Simulation summary

AgAlS2 (silver aluminum sulfide) [P3m1] was studied in PBEsol, where its onset of strong absorption (10 per μm) equals 2.704 eV, its reflectance at 589 nm equals 29.20 %, its refractive index at 589 nm equals 3.348, its extinction coefficient at 589 nm equals 0.111, its refractive index at 193 nm equals 2.516 and its extinction coefficient at 193 nm equals 2.106. As measured, AgAlS2 (chalcopyrite, I-42d) has a refractive index of 2.3. ordered Sn0.5Ge0.5SeTe [P1] was studied in HLE16, where its onset of strong absorption (10 per μm) equals 1.441 eV, its reflectance at 589 nm equals 30.68 %, its refractive index at 589 nm equals 2.921, its extinction coefficient at 589 nm equals 1.216, its refractive index at 193 nm equals 1.492 and its extinction coefficient at 193 nm equals 1.681. Within HSE06, ZrMoWO8 [Cm] is found to have an onset of strong absorption (10 per μm) of 4.610 eV, a reflectance at 589 nm of 12.46 %, a refractive index at 589 nm of 2.091, an extinction coefficient at 589 nm of 0.000, a refractive index at 193 nm of 2.045 and an extinction coefficient at 193 nm of 1.152. ordered ZnS0.75Se0.25 [Cm] was studied in B1WC, where its onset of strong absorption (10 per μm) equals 4.173 eV, its reflectance at 589 nm equals 18.80 %, its refractive index at 589 nm equals 2.531, its extinction coefficient at 589 nm equals 0.000, its refractive index at 193 nm equals 3.422 and its extinction coefficient at 193 nm equals 1.205.